When Mg2SnO4 (magnesium orthostannate) (#55) is calculated with PET-OMAD-S+D3(BJ) (machine-learned potential), the volume is 10.9 Å³/atom.
When HfAl2Si (hafnium aluminum silicide) (#139) is calculated with HISS+SOC, the volume is 16.1 Å³/atom.
We ran PBEsol on HgPbSe (P3m1) and found that its volume is 28.3 Å³/atom.
When LuZr3 (P4/mmm) is calculated with AM05, the volume is 23.5 Å³/atom.